Calculations on the (100) surface of NaCl-type thorium monoantimonide (ThSb-terminated, with ThSb beneath) with r2SCAN+rVV10 yield a surface energy of 0.83 J/m2. With r2SCAN, we obtain for the (11$\bar{2}$) surface of La$_{2}$Si$_{3}$O$_{9}$ [C2/m] (O-terminated, with O and 2 O beneath) a surface energy of 0.93 J/m2.